With r²SCAN, we obtain for Y2PdPt4Si3 (No. 115) an average net Bader charge per Y atom of 1.87 e, an average net Bader charge per Pd atom of -0.35 e, an average net Bader charge per Pt atom of -1.54 e and an average net Bader charge per Si atom of 0.92 e. Calculations on Ca2Bi2O2S3 (No. 12) with r²SCAN yield an average net Bader charge per Ca atom of 1.58 e, an average net Bader charge per Bi atom of 1.50 e, an average net Bader charge per O atom of -1.36 e and an average net Bader charge per S atom of -1.15 e. Calculations on Pd5InBi2 (I4/mmm) with r²SCAN yield an average net Bader charge per Pd atom of -0.32 e, an average net Bader charge per In atom of 0.75 e and an average net Bader charge per Bi atom of 0.42 e. Calculations on CoMnAlO4 (No. 91) with r²SCAN+U yield an average net Bader charge per Co atom of 1.38 e, an average net Bader charge per Mn atom of 1.82 e, an average net Bader charge per Al atom of 2.58 e and an average net Bader charge per O atom of -1.44 e. With r²SCAN, we obtain for Ti4Ir2N (Fd-3m) an average net Bader charge per Ti atom of 1.52 e, an average net Bader charge per Ir atom of -2.12 e and an average net Bader charge per N atom of -1.82 e. With r²SCAN+rVV10, we obtain for Rb2Au2ThSe4 (C2/m) an average net Bader charge per Rb atom of 0.79 e, an average net Bader charge per Au atom of -0.13 e, an average net Bader charge per Th atom of 2.21 e and an average net Bader charge per Se atom of -0.89 e. With r²SCAN, we obtain for Y2Sc2C (P-3m1) an average net Bader charge per Sc atom of 1.47 e and an average net Bader charge per C atom of -2.37 e. Calculations on SrIr2Zn2 (No. 139) with r²SCAN yield an average net Bader charge per Sr atom of 1.42 e, an average net Bader charge per Ir atom of -1.00 e and an average net Bader charge per Zn atom of 0.29 e. With r²SCAN+rVV10, we obtain for Ba4As2O (No. 64) an average net Bader charge per Ba atom of 1.33 e, an average net Bader charge per As atom of -1.91 e and an average net Bader charge per O atom of -1.48 e. With r²SCAN, we obtain for BaLaGe (No. 129) an average net Bader charge per Ba atom of 1.11 e, an average net Bader charge per La atom of 0.93 e and an average net Bader charge per Ge atom of -2.04 e. Calculations on Mg6AuAl2 (No. 189) with r²SCAN yield an average net Bader charge per Mg atom of 1.46 e, an average net Bader charge per Au atom of -3.35 e and an average net Bader charge per Al atom of -2.69 e. Calculations on In2Se (indium(I) selenide) (No. 194) with r²SCAN+rVV10 yield an average net Bader charge per In atom of 0.47 e and an average net Bader charge per Se atom of -0.93 e. Calculations on W3Mo3B4 (Amm2) with r²SCAN yield an average net Bader charge per W atom of 0.53 e, an average net Bader charge per Mo atom of 0.74 e and an average net Bader charge per B atom of -0.95 e. Calculations on Sr5Sn2P6 (No. 55) with r²SCAN+rVV10 yield an average net Bader charge per Sr atom of 1.44 e, an average net Bader charge per Sn atom of 0.80 e and an average net Bader charge per P atom of -1.46 e. Calculations on C8H22MnSi2 (No. 2) with r²SCAN+rVV10 yield an average net Bader charge per Mn atom of 1.19 e, an average net Bader charge per Si atom of 2.92 e, an average net Bader charge per C atom of -0.90 e and an average net Bader charge per H atom of 0.01 e. With r²SCAN, we obtain for Ni5Al (No. 189) an average net Bader charge per Ni atom of -0.41 e and an average net Bader charge per Al atom of 2.03 e.